{"formula": "molybdenum disulphide", "case": "Vac(S)× defect in a sheet, in-plane strain εxx = εyy = +1.5%, 36 atoms per cell", "xc": "HSE06@PBE", "ionization energy [eV]": 5.98}
{"formula": "trigonal Si₄Ge₃C", "sg": "P3m1", "xc": "GGA-PBE", "mass density [g/cm^3]": 3.759, "mean nearest-neighbour (NN) spacing [angstrom]": 2.228, "unit cell dimension a [angstrom]": 3.749, "lattice parameter c [angstrom]": 12.42, "average distance between C and its 4 nearest neighbours [angstrom]": 2.154, "average distance between Ge and its 4 nearest neighbours [angstrom]": 2.363}
{"formula": "monoclinic KSbSe₂", "sg": "P2/c", "case": "(0 0 1)-oriented surface, thickness t = 6.3 Å", "xc": "r²SCAN", "remark": "doubtful: it includes the strain energy of another functional's geometry", "surface formation energy [J/m2]": 0.13}
{"formula": "GaS", "case": "sheet", "xc": "HSE06@PBE", "electron affinity χ [eV]": 3.47}
{"formula": "tetragonal Sr₄Bi₂O", "sg": "I4/mmm", "case": "(1 0 0)-oriented surface, thickness t = 7.6 Å", "xc": "GGA-PBE", "electron work function [eV]": 3.14}
{"formula": "cubic perovskite BZO", "xc": "GGA-PBE", "unit cell dimension a [angstrom]": 4.229, "measured": "a = 4.193 Å (cubic perovskite)"}
{"formula": "WVS3Se", "sg": "P3m1", "case": "Te substituting for Se, 1 in 4", "xc": "r²SCAN", "DOS near EF (about ±0.4 eV) [states/eV per atom]": 0.147, "spin polarization P close to the Fermi level [%]": -37.27, "cell spin magnetic moment [Bohr magnetons]": 3.703, "maximum atom-resolved spin moment [Bohr magnetons]": 0.863}
{"formula": "tetragonal Zr₃GeO₈", "sg": "I-42m", "case": "Y(Zr) defect (8-fold site), 1/6 substitution", "xc": "r²SCAN", "remark": "doubtful: it includes the strain energy of another functional's geometry", "energy of substitution [eV]": 2.32}